crystal & symmetry & system & functional & remark & orientationally averaged effective hole mass (harmonic average) [mₑ] \\
\hline
Na$_{2}$Mn$_{2}$AsSb & P4mm, #99 & - & GGA-PBEsol & doubtful: the gap is so narrow that the bands may be inverted & 0.419 \\
CsBa$_{2}$PI$_{2}$ & P-6m2, #187 & +3.38% shear strain between [0001] and [11-20] & optB86b-vdW & - & 2.205 \\
Ga$_{2}$AlBSb$_{4}$ & Cm, #8 & - & LAK & - & 0.121 \\
cubic perovskite CsCaF3 & Pm-3m & +2% biaxial strain in the (001) plane & GGA-PBE & doubtful & 3.695 \\